| Crystal | Symmetry | Method | Onset energy of strong light absorption (abs. coeff. 10/μm) [eV] | R at 589 nm [%] | Index of refraction n for 589 nm light | Extinction coefficient k at 589 nm | Index of refraction n for 193 nm light | Extinction coefficient k at 193 nm |
|---|---|---|---|---|---|---|---|---|
| Rb2InBiI6 | Fm-3m, no. 225 | MGGAC | 1.558 | 30.75 | 2.640 | 1.414 | 1.837 | 0.492 |
| CaZrPb2O6 | F-43m, no. 216 | revM11 | 10.39 | 8.212 | 1.803 | 0.000 | 1.947 | 0.000 |